Computed values

- TbCrTeO6 in #163: r²SCAN+U volume 12.4 Å³/atom
- PdIr2F9 in #150, 300 K: r2SCAN cubic forces at classical thermal displacements percent of harmonic 18, four phonon percent of heat carrying phonons scattering 14, tunnelling percent of conductivity 8
- beta-ZrMo2O8: r2SCAN rms displacement at 298 K (Zr, a) 0.063 Å, rms displacement at 298 K (Zr, b) 0.069 Å, rms displacement at 298 K (Zr, c) 0.064 Å, rms displacement at 298 K (Mo, a) 0.082 Å, rms displacement at 298 K (Mo, b) 0.087 Å, rms displacement at 298 K (Mo, c) 0.070 Å
- ZrS in #129, S 2p3/2: HSE06 binding energy from the Fermi level 162.78 eV
- Sr5SnSe6 in #12, 300 K: r²SCAN+rVV10 lattice thermal conductivity within one 100 nm grain (a) 2.6 W/(m K), lattice thermal conductivity within one 100 nm grain (b) 2.3 W/(m K), lattice thermal conductivity within one 100 nm grain (c) 2.6 W/(m K)
- Cu3WO6 in #205, 300 K: r2SCAN frequency below which heat is carried (50%) 27 cm-1, frequency below which heat is carried (90%) 90 cm-1
- Ag3InTiSe4 in #215: r²SCAN and r²SCAN+rVV10 static permittivity 11.0
- CaSnO3 in Pnma, at 600 K: r2SCAN cubic forces at classical thermal displacements percent of harmonic 21, four phonon percent of heat carrying phonons scattering 20, tunnelling percent of conductivity 21